AgAu2Co (No. 25), under biaxial strain of +1.5% in the (001) plane | EAM (force field) | strain energy per atom 3.858 meV atom⁻¹ | average in-plane stress (σ_xx + σ_yy)/2 (tensile > 0) 2.628 GPa
wurtzite GaN (No. 186), +1.5% [11-20] uniaxial strain | DFT (PBEsol) | strain energy per atom 2.258 meV atom⁻¹ | uniaxial stress (tension positive) 4.185 GPa
Ca4O6Pd (No. 167), biaxially strained by -3.6% in the (0001) plane, cell otherwise fixed | PET-MAD-S 1.6 (machine-learned potential) | strain energy per atom 29.23 meV atom⁻¹ | average in-plane stress (σ_xx + σ_yy)/2 (tensile > 0) -11.22 GPa
chalcopyrite CuGaSe2, +1% strain along the [110] axis, no transverse cell relaxation | DFT (PBEsol) | strain energy per atom 0.791 meV atom⁻¹ | uniaxial stress (tension positive) 1.172 GPa
InBiPBr, sheet, +2% biaxial strain in its plane | DFT (PBEsol) | strain energy per atom 4.595 meV atom⁻¹ | average in-plane stress σ_2D (+ tensile, − compressive) 1.141 N/m
β-GaS (P63/mmc), +3% biaxial strain in the (0001) plane | PET-MAD-S 1.6+D3(BJ) (machine-learned potential) | strain energy per atom 16.71 meV atom⁻¹ | average in-plane stress (σ_xx + σ_yy)/2 (tensile > 0) 3.927 GPa
FeNiPt2 (No. 123), -1.2% [001] uniaxial strain | EAM (force field) | strain energy per atom 0.270 meV atom⁻¹ | uniaxial stress (tension positive) -0.540 GPa
ZB AsIn, under biaxial strain of +0.75% in the (110) plane | DFT (PBE) | strain energy per atom 0.734 meV atom⁻¹ | average in-plane stress (σ_xx + σ_yy)/2 (tensile > 0) 0.706 GPa
ordered In0.375Ga0.625Sb (No. 6), -0.5% [001] uniaxial strain | DFT (PBE) | strain energy per atom 0.186 meV atom⁻¹ | uniaxial stress (tension positive) -0.348 GPa
GeSi5W3 (No. 8), under biaxial strain of -2% in the (010) plane | PET-OMat-S (machine-learned potential) | strain energy per atom 18.82 meV atom⁻¹ | average in-plane stress (σ_xx + σ_yy)/2 (tensile > 0) -11.46 GPa
BMgNaO3 (No. 15), +0.5% [100] uniaxial strain | DFT (PBEsol) | strain energy per atom 0.159 meV atom⁻¹ | uniaxial stress (tension positive) 0.996 GPa
rock-salt OZn, under biaxial strain of +1.5% in the (001) plane | PET-OMAD-S (machine-learned potential) | strain energy per atom 2.639 meV atom⁻¹ | average in-plane stress (σ_xx + σ_yy)/2 (tensile > 0) 2.743 GPa
Sc3Ga5BAl3N12 (P31m), -3% biaxial strain in the (10-10) plane | DFT (PBEsol) | strain energy per atom 21.15 meV atom⁻¹ | average in-plane stress (σ_xx + σ_yy)/2 (tensile > 0) -9.771 GPa
ordered AlAs0.5P0.5 (No. 115), +3% strain along the [001] axis, no transverse cell relaxation | DFT (LDA) | strain energy per atom 7.080 meV atom⁻¹ | uniaxial stress (tension positive) 3.588 GPa
4H-CSi, under biaxial strain of -1% in the (11-20) plane | GFN1-xTB (tight binding) | strain energy per atom 3.254 meV atom⁻¹ | average in-plane stress (σ_xx + σ_yy)/2 (tensile > 0) -4.660 GPa
ordered Ta0.4Nb0.6C (No. 71), -0.75% [100] uniaxial strain | PET-OMAD-S (machine-learned potential) | strain energy per atom 0.578 meV atom⁻¹ | uniaxial stress (tension positive) -2.288 GPa
ordered Hf0.25Ti0.75Si (No. 11), -2.25% [100] uniaxial strain | MACE-MPA-0 (machine-learned potential) | strain energy per atom 6.359 meV atom⁻¹ | uniaxial stress (tension positive) -5.886 GPa
C5TaTi4 (No. 166), -1.5% [0001] uniaxial strain | GFN1-xTB (tight binding) | strain energy per atom 2.525 meV atom⁻¹ | uniaxial stress (tension positive) -5.429 GPa
ordered Cd0.25Zn0.75Se (No. 25), biaxially strained by +3.6% in the (100) plane, cell otherwise fixed | Stillinger-Weber (force field) | strain energy per atom 28.27 meV atom⁻¹ | average in-plane stress (σ_xx + σ_yy)/2 (tensile > 0) 5.018 GPa
CoMn3Ni4 (No. 65), under biaxial strain of +0.8% in the (001) plane | MEAM (force field) (remark: doubtful: it relaxed to a cell whose proportions differ from the given one's by over 8%) | strain energy per atom 1.347 meV atom⁻¹ | average in-plane stress (σ_xx + σ_yy)/2 (tensile > 0) 2.327 GPa
Ru2Cu3 (R-3m), -1% biaxial strain in the (0001) plane | CHGNet 0.3.0 (machine-learned potential) | strain energy per atom 2.065 meV atom⁻¹ | average in-plane stress (σ_xx + σ_yy)/2 (tensile > 0) -2.989 GPa
AlCoCu (No. 216), under biaxial strain of +1% in the (111) plane | EAM (force field) | strain energy per atom 0.165 meV atom⁻¹ | average in-plane stress (σ_xx + σ_yy)/2 (tensile > 0) 0.142 GPa
alpha-ClCs (No. 221), biaxially strained by +1.5% in the (001) plane, cell otherwise fixed | revPBE | strain energy per atom 2.128 meV atom⁻¹ | average in-plane stress (σ_xx + σ_yy)/2 (tensile > 0) 0.575 GPa
SrZrN2 (R-3m), -2.4% biaxial strain in the (0001) plane, other dimensions held | PET-MAD-S 1.6 (machine-learned potential) | strain energy per atom 21.87 meV atom⁻¹ | average in-plane stress (σ_xx + σ_yy)/2 (tensile > 0) -10.55 GPa
S3SeTe2Zn6 (No. 156), under biaxial strain of +1.6% in the (0001) plane | MACE-MPA-0+D3(BJ) (machine-learned potential) | strain energy per atom 3.949 meV atom⁻¹ | average in-plane stress (σ_xx + σ_yy)/2 (tensile > 0) 1.691 GPa
Ge3Si3N8 (C2), -1.2% biaxial strain in the (010) plane | SevenNet-l3i5 (machine-learned potential) | strain energy per atom 2.810 meV atom⁻¹ | average in-plane stress (σ_xx + σ_yy)/2 (tensile > 0) -3.520 GPa
N2PbSi (No. 156), under biaxial strain of +1% in the (0001) plane | MACE-MPA-0+D3(BJ) (machine-learned potential) | strain energy per atom 2.487 meV atom⁻¹ | average in-plane stress (σ_xx + σ_yy)/2 (tensile > 0) 2.473 GPa
HfNb2TiO8 (Cmm2), +3% uniaxial strain along [001] | MACE-MPA-0 (machine-learned potential) | strain energy per atom 6.256 meV atom⁻¹ | uniaxial stress (tension positive) 5.590 GPa
NbVO4 (Cmmm), +2.25% biaxial strain in the (001) plane | MACE-MPA-0 (machine-learned potential) (remark: not the ground state) | strain energy per atom 8.996 meV atom⁻¹ | average in-plane stress (σ_xx + σ_yy)/2 (tensile > 0) 5.448 GPa
As2CuIn3Se2 (No. 115), +3% [110] uniaxial strain | DFT (PBEsol) | strain energy per atom 2.852 meV atom⁻¹
rhombohedral Ba2BiO6Ta, +2% [1-100] uniaxial strain | MACE-MPA-0 (machine-learned potential) (remark: doubtful: the cells may differ in a second way, such as a distortion that only some of them made, so their differences needn't come from the stated change) | strain energy per atom 1.909 meV atom⁻¹ | uniaxial stress (tension positive) 2.383 GPa
ordered Ga0.875Al0.125N (No. 156), under biaxial strain of -1% in the (0001) plane | GFN1-xTB (tight binding) | strain energy per atom 1.756 meV atom⁻¹ | average in-plane stress (σ_xx + σ_yy)/2 (tensile > 0) -2.223 GPa